First-principles data

Al substitution for Hf at the (101) twin boundary in m-HfO2, Hf-site substitution at 1.6 Å from the boundary plane, charge -1, 0.82 nm² per solute atom / DFT (r2SCAN) (remark: not checked against measurements; no finite-size charge correction) / segregation energy from a substitutional site in bulk HfO2 (negative if bound): -0.60 eV